Calculated properties

Crystal, Space group, Case, Functional, Remark, Result
Sn3Si5, "I-42m, #121", "bismuth atom occupying a tin lattice site (site 2 of 2), 1/15 substitution", r²SCAN+SOC, doubtful, substitution energy E_sub 1.27 eV
scheelite-type yttrium orthovanadate, -, -, N12, doubtful: it includes the strain energy of another functional's geometry, E_form -2.93 eV/atom
MgHfIr2, "Fm-3m, #225", -, r²SCAN, -, average DOS within approximately ±0.2 eV of the Fermi level 0.065 states/eV per atom
HfGe2BiO8, -, "(100)-oriented film, ~10 Å thick", GGA-PBEsol, -, length of lattice vector a 6.376 Å; b 6.831 Å; average nearest-neighbor distance 1.832 Å; vertical height h between the lowest and highest atoms 9.360 Å
CuAgIn4Sb2Se4, "C222, #21", -, HSE12s, -, theoretical VBM–CBM gap 0.26 eV
Ta6WMo5, "Immm, #71", -, GGA-PBEsol, -, B0 250 GPa
Sc2Cu4Ga3Al, "P-4m2, #115", "germanium atom occupying an aluminum lattice site, 1/4 substitution", MACE-MPA-0 (machine-learned potential), -, substitution energy E_sub 0.25 eV
SnGe3Si10, "Cm, #8", "arsenic atom occupying a germanium lattice site (site 1 of 3), 1/6 substitution", HSE, -, theoretical largest spacing between adjacent energy levels near the Fermi level 0.647 eV; theoretical energy of the lowest unoccupied state relative to the highest occupied state 0.000 eV
Sr2AuAl, R3m, "(11-20) surface, 9.0 Å film", r²SCAN+SOC, doubtful: it includes the strain energy of another functional's geometry, surface energy γ 0.68 J m⁻²
α-bismuth selenide, -, "cobalt atom occupying a bismuth lattice site, 1/14 substitution", r²SCAN+rVV10, -, substitution energy E_sub 1.53 eV
Li8IrO6, "R-3, #148", "lead atom occupying a lithium lattice site (4-fold site), 6.25% Pb doping", r²SCAN, -, average DOS within approximately ±0.4 eV of the Fermi level 0.163 states/eV per atom; electron spin polarization in an energy window around EF -36.79 %; total spin magnetic moment of the cell 1 Bohr magnetons; largest local magnetic moment (spin contribution) 0.548 Bohr magnetons
Al2VO5(001) surface, "Cmcm, #63", 14.3 Å thick film, r²SCAN+D3(BJ)-ATM, doubtful: it includes the strain energy of another functional's geometry, surface energy γ 1.18 J m⁻²
ScCoP, Pnma, "neutral Co vacancy, 24-atom cell", PBEsol+DMFT, -, largest screened d-shell local moment in the paramagnetic phase 0.300 Bohr magnetons; maximum instantaneous local moment of a d shell 1.401 Bohr magnetons
CuZn3InS5, "P1, #1", "silicon atom occupying an indium lattice site (site 1 of 2), 1/4 substitution", GGA-PBEsol, -, substitution energy E_sub 1.52 eV
MgZn2Al3Sb3Te3, "Cm, #8", -, GGA-PBEsol, -, B0 49 GPa
Sc2Hf3N4, "P-3m1, #164", "lead atom occupying a hafnium lattice site (3-fold site), 1/12 substitution", HSE, -, average DOS within approximately ±0.4 eV of the Fermi level 0.202 states/eV per atom
Sr14CaMg, "P4/mmm, #123", -, r²SCAN, -, average DOS within approximately ±0.4 eV of the Fermi level 1.196 states/eV per atom
gahnite (zinc aluminate), -, "bromine atom occupying an oxygen lattice site, 1/16 substitution", LAK, doubtful: it includes the strain energy of another functional's geometry, substitution energy E_sub 8.36 eV
MnAs2F12, -, "neutral fluorine monovacancy (site 5 of 6) in a sheet, relative to the pure elements, supercell of 45 atoms", GGA-PBEsol, -, E_form 2.77 eV
WPt3, "Pmmn, #59", -, GGA-PBEsol, -, average volume per atom 15.0 Å^3/atom
NbW7, "P4/mmm, #123", "titanium atom occupying a tungsten lattice site (site 4 of 4), 1/28 substitution", HSE12s, -, average DOS within approximately ±0.4 eV of the Fermi level 0.324 states/eV per atom
Ni3Cu, "R-3m, #166", -, BEEF-vdW, doubtful: it includes the strain energy of another functional's geometry, E_form 0.04 eV/atom
TaCo2P2, "P-3m1, #164", "chlorine atom occupying a phosphorus lattice site, 1/12 substitution", optB88-vdW, -, average DOS within approximately ±0.4 eV of the Fermi level 0.620 states/eV per atom
FrLuSe2, "R-3m, #166", -, GGA-PBEsol, -, Debye temperature from elastic constants 191.0 K